First-principles data

## Ca13Pd2 (space group P-1)
DFT (r2SCAN) results
shear modulus: 10.9 GPa
Young's modulus: 27.5 GPa
Poisson ratio: 0.26
density: 2.09 g/cm³
hydrostatic bulk modulus: 19.0 GPa
universal anisotropy index: 0.29